Relaxed structures from a DFT study of Ru(CO)5 adsorbed on Ru(0001) precovered with 7.5 H per nm²

They can include metastable forms and reference structures, such as a clean host or a free molecule. Learned potentials proposed many of the starting structures, and made any amorphous part.

A slab (C5H12O5Ru101), relaxed in rev-vdW-DF2 with the first 50 atoms held:
123
Lattice="13.5531 0 0 -6.7765 11.7373 0 0 0 25" pbc="T T F"
Ru 0 1.565 6
Ru 2.711 1.565 6
Ru 5.421 1.565 6
Ru 8.132 1.565 6
Ru 10.842 1.565 6
Ru -1.355 3.912 6
Ru 1.355 3.912 6
Ru 4.066 3.912 6
Ru 6.777 3.912 6
Ru 9.487 3.912 6
Ru -2.711 6.26 6
Ru 0 6.26 6
Ru 2.711 6.26 6
Ru 5.421 6.26 6
Ru 8.132 6.26 6
Ru -4.066 8.607 6
Ru -1.355 8.607 6
Ru 1.355 8.607 6
Ru 4.066 8.607 6
Ru 6.776 8.607 6
Ru -5.421 10.955 6
Ru -2.711 10.955 6
Ru 0 10.955 6
Ru 2.711 10.955 6
Ru 5.421 10.955 6
Ru 1.355 0.782 8.138
Ru 4.066 0.782 8.138
Ru 6.777 0.782 8.138
Ru 9.487 0.782 8.138
Ru 12.198 0.782 8.138
Ru 0 3.13 8.138
Ru 2.711 3.13 8.138
Ru 5.421 3.13 8.138
Ru 8.132 3.13 8.138
Ru 10.843 3.13 8.138
Ru -1.355 5.477 8.138
Ru 1.355 5.477 8.138
Ru 4.066 5.477 8.138
Ru 6.777 5.477 8.138
Ru 9.487 5.477 8.138
Ru -2.711 7.825 8.138
Ru 0 7.825 8.138
Ru 2.711 7.825 8.138
Ru 5.421 7.825 8.138
Ru 8.132 7.825 8.138
Ru -4.066 10.172 8.138
Ru -1.355 10.172 8.138
Ru 1.355 10.172 8.138
Ru 4.066 10.172 8.138
Ru 6.777 10.172 8.138
Ru 5.416 1.563 10.234
Ru 8.124 1.575 10.225
Ru 4.062 3.916 10.248
Ru 6.781 3.917 10.234
Ru -1.357 8.602 10.248
Ru -0.002 1.556 10.26
Ru 2.716 1.566 10.253
Ru 10.853 1.565 10.26
Ru -1.341 3.909 10.265
Ru 1.359 3.904 10.28
Ru 9.476 3.895 10.268
Ru -2.711 6.257 10.266
Ru -0.001 6.258 10.277
Ru 2.723 6.261 10.278
Ru 5.427 6.255 10.263
Ru 8.134 6.255 10.286
Ru -4.065 8.611 10.261
Ru 1.351 8.609 10.262
Ru 4.074 8.61 10.284
Ru 6.781 8.609 10.266
Ru -5.419 10.95 10.274
Ru -2.713 10.951 10.272
Ru 0.006 10.954 10.265
Ru 2.712 10.961 10.278
Ru 5.422 10.954 10.279
Ru 4.042 0.804 12.328
Ru 12.231 0.805 12.331
Ru 0.016 3.111 12.34
Ru 2.722 3.114 12.341
Ru 10.874 3.159 12.34
Ru 6.79 5.465 12.339
Ru 9.489 5.478 12.335
Ru 1.362 0.822 12.368
Ru 6.768 0.786 12.363
Ru 9.547 0.758 12.402
Ru 5.425 3.126 12.426
Ru 8.154 3.117 12.43
Ru -1.346 5.463 12.352
Ru 1.358 5.462 12.394
Ru 4.079 5.455 12.363
Ru -2.686 7.815 12.389
Ru 0.024 7.817 12.358
Ru 2.697 7.837 12.363
Ru 5.418 7.795 12.398
Ru 8.138 7.795 12.397
Ru 1.36 10.133 12.368
Ru -4.04 10.182 12.393
Ru -1.345 10.169 12.416
Ru 4.046 10.157 12.381
Ru 6.775 10.177 12.396
H -0.004 0.032 13.431
H 2.727 0.046 13.427
H -0.008 4.655 13.428
H 2.721 4.665 13.425
H -4.05 7.032 13.431
H -1.365 7.044 13.422
H 6.787 7.015 13.435
H 1.355 7.078 13.44
H 4.081 7.055 13.426
H -5.416 9.389 13.413
H 5.445 9.351 13.411
H -2.671 9.397 13.461
C -0.128 11.017 13.775
C 9.284 2.866 14.122
C 9.66 0.008 14.245
C 5.928 2.709 14.173
O 10.335 3.418 14.479
Ru 8.203 1.332 14.695
O 3.499 10.845 14.761
O 0.121 11.139 14.974
O 6.257 2.458 15.293
C 8.91 1.414 16.476
O 9.409 1.491 17.508
